DFT results

Crystal  System  Functional  Remark  ΔE<sub>B</sub>(O 1s, initial state) with respect to the pristine-film O average [eV]  O 1s binding energy shift in the initial-state approximation, relative to the same atom without the defect [eV]
low-density a-InGaZnO<sub>4</sub> (ρ = 5.24 g/cm³)  O atom (bonded to 3 In; 3.40 Å from the defect) at interstitial H (charge +1; as a hydroxyl; nearest metals Zn at 2.5 Å, Zn at 2.5 Å, In at 2.8 Å, In at 2.8 Å and Ga at 2.9 Å)  r2SCAN  not checked against measurements; a learned potential made the glass; includes a lasting rearrangement of the glass; without the cell's charged background, about 0.2 eV higher per unit of positive charge; with the core hole its sign may differ  -0.21  0.25
amorphous In-Ga-Zn oxide (In:Ga:Zn = 2:1:2)  O atom (of a hydroxyl; neighbours Zn at 1.97 Å (which has 5 O), In at 2.25 Å (6 O); H at 0.983 Å; 0.98 Å from the defect) at interstitial H (charge +1; as a hydroxyl; nearest metals Ga at 2.3 Å, Zn at 2.5 Å, In at 2.5 Å, Ga at 2.6 Å and Zn at 2.9 Å)  r2SCAN  not checked against measurements; a learned potential made the glass; without the cell's charged background, about 0.2 eV higher per unit of positive charge; with the core hole its sign may differ  0.71  0.94